Computed values

formula & space group & functional & remark & net magnetic moment [μB/atom] \\
\hline
half-Heusler AsIrZr & - & r2SCAN & - & 0.00 \\
Cu$_{2}$Te & C2/m & LDA & - & 0.00 \\
Al$_{14}$Ca$_{2}$O$_{32}$Sr$_{10}$Te & I$\bar{4}$ & r2SCAN & - & 0.00 \\
CuLa$_{8}$Te$_{7}$ & Fm$\bar{3}$m & r2SCAN+rVV10 & - & 0.00 \\
Mn$_{6}$O$_{30}$Si$_{11}$V & P$\bar{1}$ & r2SCAN+U & the magnetic order is undecided & 0.23 \\
CaGeO$_{6}$W & Pna2$_{1}$ & r2SCAN & - & 0.00 \\
Ti8Ta3C11 & I4/mmm & r2SCAN & - & 0.00 \\
BiO$_{4}$Se & P$\bar{1}$ & HSE06+D3 & - & 0.00 \\
V$_{2}$(OH)$_{2}$C & C2/m & r2SCAN+D4 & - & 0.00 \\
Co3Pt & Pmma & r2SCAN & - & 1.57 \\
O$_{7}$SbY$_{3}$ & Cmcm & r2SCAN & - & 0.00 \\
Ca5Y2O8 & Immm & r2SCAN & - & 0.00 \\